Calculated properties

formula  system  theory  remark  calculated ΔEg on doping (host-like band edges) [eV]
tetragonal SnO2 (P42/mnm) with 6.25% of the Sn atoms replaced by Ge (1.7×10²¹ cm⁻³)  regularly spaced neutral dopants, constrained to the pristine r2SCAN cell, no SO coupling  HSE06 on r2SCAN geometries  this method missed its lab check  -0.196